compound, system, method, remark, "standard Gibbs energy change (ΔG°, 25 °C) [kJ mol⁻¹]"
"aqueous conversion of [Ni(NO3)2(H2O)4] (octahedral, triplet, ligand bound by 2 O) to [Ni(NO3)2(H2O)2] (octahedral, triplet, ligand bound by 4 O)", "balanced by liquid water; ligand, in any protonation state: nitrate", PBE0-D3(BJ)/SMD//B3LYP-D4 with no outer waters, not checked against measurements, 11.6
"aqueous conversion of [La(H3SiO4)(H2O)7]²⁺ (square antiprismatic, singlet, ligand bound by 1 O, protonated at O ×3) to [La(H3SiO4)(H2O)5]²⁺ (octahedral, singlet, ligand bound by 1 O, protonated at O ×3)", "balanced by liquid water; ligand, in any protonation state: silicate", r²SCAN-D4/SMD//B3LYP-D4 with no outer waters, not checked against measurements, 15.5
"aqueous conversion of [Al(C2HO4)(H2O)4]²⁺ (octahedral, singlet, ligand bound by 2 carboxyl O, protonated at carboxyl O) to [Al(C2HO4)(H2O)5]²⁺ (octahedral, singlet, ligand bound by 1 carboxyl O, protonated at carboxyl O)", "balanced by liquid water; ligand, in any protonation state: oxalate", ωB97M-V/SMD//B3LYP-D4 with 12 explicit outer waters and a learned potential's vibrations, not checked against measurements; unsure by about 10 kJ/mol, 3.0
"the aqueous conversion of [Ce(HSO4)(H2O)7]²⁺ (square antiprismatic, doublet, ligand bound by 1 sulfuryl O, protonated at sulfuryl O) to [Ce(HSO4)(H2O)7]²⁺ (capped square antiprismatic, doublet, ligand bound by 2 sulfuryl O, protonated at sulfuryl O)", "ligand, in any protonation state: sulfate", LC-ωPBE-D3(BJ)/SMD//B3LYP-D4 with no outer waters, not checked against measurements, 7.8
"the aqueous conversion of [Zn(C6H5N3)(H2O)5]²⁺ (octahedral, singlet, ligand bound by 1 ring N, protonated at ring N) to [Zn(C6H5N3)(H2O)4]²⁺ (trigonal bipyramidal, singlet, ligand bound by 1 ring N, protonated at ring N)", "balanced by liquid water; ligand, in any protonation state: benzotriazole", r²SCAN-D4/SMD//B3LYP-D4 with no outer waters, not checked against measurements, 13.7
"aqueous conversion of [AlCl2(OH)(H2O)3] (octahedral, singlet) to [AlCl2(OH)(H2O)] (tetrahedral, singlet)", balanced with H2O(l), LC-ωPBE-D3(BJ)/SMD//B3LYP-D4 with no outer waters, not checked against measurements, -10.3
"the aqueous conversion of [TiO(CHO2)(OH)(H2O)3] (distorted octahedral, singlet, ligand bound by 1 carboxyl O) to [Ti(CH2O2)(OH)4] (trigonal bipyramidal, singlet, ligand bound by 1 carboxyl O, protonated at carboxyl O)", "balanced by liquid water; ligand, in any protonation state: formate", LC-ωPBE-D3(BJ)/SMD//B3LYP-D4 with no outer waters, not checked against measurements, 2.6
"aqueous conversion of [Co(H3SiO4)(OH)(H2O)4] (octahedral, quartet, ligand bound by 1 O, protonated at O ×3) to [Co(H3SiO4)(OH)(H2O)2] (tetrahedral, quartet, ligand bound by 1 O, protonated at O ×3)", "balanced by liquid water; ligand, in any protonation state: silicate", ωB97M-V/SMD//B3LYP-D4 with no outer waters, not checked against measurements, 3.1
"aqueous conversion of [ReO3(HO2)(H2O2)(H2O)] (distorted octahedral, singlet, ligand bound by 1 O and 1 OH, protonated at O ×2 and coordinated O) to [ReO2(HO2)(O2)] (trigonal bipyramidal, singlet, ligand bound by 3 O, protonated at O)", "balanced by liquid water; ligand, in any protonation state: peroxide", LC-ωPBE-D3(BJ)/SMD//B3LYP-D4 with no outer waters, not checked against measurements, -22.9
"aqueous conversion of [Zn(C6H4O2)(OH)(H2O)]⁻ (distorted tetrahedral, singlet, ligand bound by 2 phenolic O) to [Zn(C6H4O2)(OH)(H2O)2]⁻ (trigonal bipyramidal, singlet, ligand bound by 2 phenolic O)", "balanced by liquid water; ligand, in any protonation state: catecholate", PBE0-D3(BJ)/SMD//B3LYP-D4 with no outer waters, not checked against measurements, 15.2
"the aqueous conversion of [Ni(C3H5NO2S)(H2O)3] (octahedral, triplet, ligand bound by 1 amine N, 1 carboxyl O and 1 thiol S) to [Ni(C3H5NO2S)(H2O)2] (square pyramidal, triplet, ligand bound by 1 amine N, 1 carboxyl O and 1 thiol S)", "balanced by liquid water; ligand, in any protonation state: L-cysteinate", r²SCAN-D4/SMD//B3LYP-D4 with no outer waters, not checked against measurements, 19.2
"aqueous conversion of [Zn(C6H4N3)(H2O)5]⁺ (octahedral, singlet, ligand bound by 1 ring N) to [Zn(C6H5N3)(OH)(H2O)3]⁺ (trigonal bipyramidal, singlet, ligand bound by 1 ring N, protonated at ring N)", "balanced by liquid water; ligand, in any protonation state: benzotriazole", LC-ωPBE-D3(BJ)/SMD//B3LYP-D4 with no outer waters, not checked against measurements, 2.6
"aqueous conversion of [Ti(NH2O)(OH)3(H2O)] (octahedral, singlet, ligand bound by 1 O on N and 1 amine N) to [Ti(NH2O)(OH)3] (trigonal bipyramidal, singlet, ligand bound by 1 O on N and 1 amine N)", "balanced by liquid water; ligand, in any protonation state: hydroxylamine", ωB97M-V/SMD//B3LYP-D4 with 12 explicit outer waters and a learned potential's vibrations, not checked against measurements; unsure by about 10 kJ/mol, 9.0
"aqueous conversion of [Ca(NO3)(H2O)6]⁺ (distorted dodecahedral, singlet, ligand bound by 2 O) to [Ca(NO3)(H2O)5]⁺ (pentagonal bipyramidal, singlet, ligand bound by 2 O)", "balanced by liquid water; ligand, in any protonation state: nitrate", LC-ωPBE-D3(BJ)/SMD//B3LYP-D4 with no outer waters, not checked against measurements, -8.2
"aqueous conversion of [RuF2(OH)3(H2O)]⁻ (octahedral, triplet) to [RuF2(OH)3]⁻ (trigonal bipyramidal, singlet)", balanced with H2O(l), ωB97M-V/SMD//B3LYP-D4 with no outer waters, not checked against measurements, 16.8
"aqueous conversion of [Ce(H2O)8]³⁺ (square antiprismatic, doublet) to [Ce(H2O)9]³⁺ (tricapped trigonal prismatic, doublet)", balanced with H2O(l), PBE0-D3(BJ)/SMD//B3LYP-D4 with no outer waters, not checked against measurements, 3.0
"aqueous conversion of [Cu(NH2OH)2(H2O)]⁺ (T-shaped, singlet, ligand bound by 2 amine N, protonated at O on N ×2) to [Cu(NH2OH)2]⁺ (linear, singlet, ligand bound by 2 amine N, protonated at O on N ×2)", "balanced by liquid water; ligand, in any protonation state: hydroxylamine", r²SCAN-D4/SMD//B3LYP-D4 with no outer waters, not checked against measurements, 9.7
"the aqueous conversion of [Cu(SO4)(H2O)5] (octahedral, doublet, ligand bound by 1 sulfuryl O) to [Cu(SO4)(H2O)4] (square pyramidal, doublet, ligand bound by 1 sulfuryl O)", "balanced by liquid water; ligand, in any protonation state: sulfate", ωB97M-V/SMD//B3LYP-D4 with 12 explicit outer waters and a learned potential's vibrations, not checked against measurements; unsure by about 10 kJ/mol, 8.0
"aqueous conversion of [Ce(HO2)2(H2O)5]²⁺ (distorted tricapped trigonal prismatic, singlet, ligand bound by 2 O and 2 OH, protonated at coordinated O ×2) to [Ce(HO2)2(H2O)6]²⁺ (bicapped square antiprismatic, singlet, ligand bound by 2 O and 2 OH, protonated at coordinated O ×2)", "balanced by liquid water; ligand, in any protonation state: peroxide", ωB97M-V/SMD//B3LYP-D4 with no outer waters, not checked against measurements, 1.8
"aqueous conversion of [Zn(C6H4O2)(H2O)4] (octahedral, singlet, ligand bound by 2 phenolic O) to [Zn(C6H4O2)(H2O)3] (trigonal bipyramidal, singlet, ligand bound by 2 phenolic O)", "balanced by liquid water; ligand, in any protonation state: catecholate", LC-ωPBE-D3(BJ)/SMD//B3LYP-D4 with no outer waters, not checked against measurements, -11.0
"aqueous conversion of [MoF2(OH)4]²⁻ (octahedral, triplet) to [MoOF2(OH)2]²⁻ (trigonal bipyramidal, singlet)", balanced with H2O(l), ωB97M-V/SMD//B3LYP-D4 with no outer waters, not checked against measurements, 30.5
"aqueous conversion of [Zn(OH)3(H2O)]⁻ (distorted tetrahedral, singlet) to [Zn(OH)3]⁻ (trigonal planar, singlet)", balanced with H2O(l), r²SCAN-D4/SMD//B3LYP-D4 with no outer waters, not checked against measurements, 7.7
"aqueous conversion of [MoO2(C6H5O)(OH)(H2O)2] (distorted octahedral, singlet, ligand bound by 1 phenolic O) to [MoO2(C6H5O)(OH)] (tetrahedral, singlet, ligand bound by 1 phenolic O)", "balanced by liquid water; ligand, in any protonation state: phenolate", LC-ωPBE-D3(BJ)/SMD//B3LYP-D4 with no outer waters, not checked against measurements, -10.8
"aqueous conversion of [CuBr(H2O)4]⁺ (square pyramidal, doublet) to [CuBr(H2O)3]⁺ (square planar, doublet)", balanced with H2O(l), PBE0-D3(BJ)/SMD//B3LYP-D4 with no outer waters, not checked against measurements, 13.7
"aqueous conversion of [TiO(C2H4O2)(H2O)4]²⁺ (octahedral, singlet, ligand bound by 1 carboxyl O, protonated at carboxyl O) to [Ti(C2H4O2)(OH)2(H2O)3]²⁺ (octahedral, singlet, ligand bound by 1 carboxyl O, protonated at carboxyl O)", "balanced by liquid water; ligand, in any protonation state: acetate", ωB97M-V/SMD//B3LYP-D4 with 12 explicit outer waters and a learned potential's vibrations, not checked against measurements; unsure by about 10 kJ/mol, 15.0
"aqueous conversion of [WO(O2)(OH)2(H2O)2] (distorted pentagonal bipyramidal, singlet, ligand bound by 2 O) to [WO(O2)(OH)2(H2O)] (octahedral, singlet, ligand bound by 2 O)", "balanced by liquid water; ligand, in any protonation state: peroxide", r²SCAN-D4/SMD//B3LYP-D4 with no outer waters, not checked against measurements, 4.8
"aqueous conversion of [Bi(SO4)(H2O)6]⁺ (capped trigonal prismatic, singlet, ligand bound by 1 sulfuryl O) to [Bi(SO4)(H2O)7]⁺ (dodecahedral, singlet, ligand bound by 1 sulfuryl O)", "balanced by liquid water; ligand, in any protonation state: sulfate", ωB97M-V/SMD//B3LYP-D4 with 12 explicit outer waters and a learned potential's vibrations, not checked against measurements; unsure by about 10 kJ/mol, 1.0
"aqueous conversion of [MoF2(OH)2(H2O)2] (distorted octahedral, triplet) to [MoOF2(H2O)3] (octahedral, singlet)", balanced with H2O(l), ωB97M-V/SMD//B3LYP-D4 with no outer waters, not checked against measurements, 28.5
"aqueous conversion of [Co(OH)2(H2O)4]⁺ (octahedral, singlet) to [Co(OH)2(H2O)4]⁺ (octahedral, quintet)", -, LC-ωPBE-D3(BJ)/SMD//B3LYP-D4 with no outer waters, not checked against measurements, 5.7
"aqueous conversion of [CeF3(OH)]⁻ (tetrahedral, doublet) to [CeF3(OH)(H2O)]⁻ (trigonal bipyramidal, doublet)", balanced with H2O(l), r²SCAN-D4/SMD//B3LYP-D4 with no outer waters, "not checked against measurements; Ce's f orbital was held fixed, which can move it by several kJ/mol", -0.6
"aqueous conversion of [Hf(HPO4)(H2O)6]²⁺ (dodecahedral, singlet, ligand bound by 2 phosphoryl O, protonated at phosphoryl O) to [Hf(H2PO4)(OH)(H2O)4]²⁺ (pentagonal bipyramidal, singlet, ligand bound by 2 phosphoryl O, protonated at phosphoryl O ×2)", "balanced by liquid water; ligand, in any protonation state: phosphate", r²SCAN-D4/SMD//B3LYP-D4 with no outer waters, not checked against measurements, 1.1
"aqueous conversion of [Sc(NH3)(OH)(H2O)4]²⁺ (octahedral, singlet) to [Sc(NH3)(OH)(H2O)6]²⁺ (square antiprismatic, singlet)", balanced with H2O(l), ωB97M-V/SMD//B3LYP-D4 with 12 explicit outer waters and a learned potential's vibrations, not checked against measurements; unsure by about 10 kJ/mol, 25.0